Q: What does r2SCAN+D4 give for 1T-SiTe2 [P-3m1, No. 164]?
A: The modulus of elasticity in shear is 11 GPa and the Young's modulus E is 30 GPa.